DFT results

When cubic Ba2ZrGeO6 [Fm-3m, #225] is calculated with rigid-ion Morse (force field), the volume is 13.2 Å³/atom.

When cubic CoAl2 [Fm-3m, #225] is calculated with HSE06, the volume is 14.6 Å³/atom.